Computed values

intermetallic Ba2Al7Sn in P-4m2, with the lattice vectors of Ba2Al7Ge; DFT-r2SCAN; bulk resistivity at room temperature: 18.8 uOhm cm
ordered Hf0.5Ti0.5C in Pmmn; DFT-r2SCAN; bulk resistivity at room temperature: 15.6 uOhm cm
YSc2Ni3 in P4/mmm, on the lattice of YSc2Pd3; DFT-r2SCAN; bulk resistivity at room temperature: 20.7 uOhm cm
MgIrNi2C in P4/mmm; DFT-PBEsol; bulk resistivity at room temperature: 35.3 uOhm cm
Sn2AsTe in R-3m; DFT-r2SCAN; bulk resistivity at room temperature: 42.3 uOhm cm
scandium sulfide Sc3S2 in R-3m, under uniaxial strain of -1.2% in the [0001] direction; DFT-r2SCAN; bulk resistivity at room temperature: 88.4 uOhm cm
intermetallic TiW6 in R-3m; DFT-r2SCAN; bulk resistivity at room temperature: 5.6 uOhm cm
intermetallic NbGa3 in I4/mmm, under uniaxial strain of -0.8% in the [001] direction; DFT-PBEsol; bulk resistivity at room temperature: 23.9 uOhm cm